DFT results

r2SCAN+U gives Ca7BeMn8Te8O48 (P1) a shear modulus of 58 GPa and a Young's modulus of 148 GPa.